Computed values

Task: estimate the hybrid DFT (HSE06) result for a complex of a Ba-on-Hf substitution and a Ba-on-Hf substitution in monoclinic hafnia [P2₁/c, monoclinic] (remark: Ba_Hf–Ba_Hf(-2) has rearranged away from the named sites).
Answer: metastable transition level above valence band (-1/-2) 1.47 eV, metastable transition level below conduction band (-1/-2) 4.22 eV, metastable transition level above valence band (-2/-3) 2.36 eV and metastable transition level below conduction band (-2/-3) 3.33 eV